Simulation summary

HISS run on β-Si3N4 in P63/m, Ge on N's site, on the N site with 3 Si neighbours at a mean 1.73 Å, net spin 0 μB at charge +3 and 1 μB at charge +2, in a metastable form at charge +3 (remark: one charge is never the lowest (negative U); this method missed its lab check) finished: charge-state transition level (2+/3+) referenced to the VBM = 0.53 eV, charge-state transition level (2+/3+) under the CBM = 6.09 eV
RPBE + Boltzmann transport with electron-phonon scattering run on NiZnSb in No. 216 (remark: the same calculation in r2SCAN missed its lab check) finished: phonon contribution to the electrical resistivity at 295 K = 10.2 μΩ cm, electron mean free path λ at 295 K, from the ρλ product and the phonon-limited resistivity = 10.2 nm